Calculated properties

* RbCrSe2 (R-3m), spins 90° spiral: HSE maximum atom-resolved spin moment 3.101 μB, ΔE relative to the FM-initialised state 65.19 meV per Cr atom
* AgAlHBr3 (P1): r²SCAN computed VBM–CBM gap 4.3 eV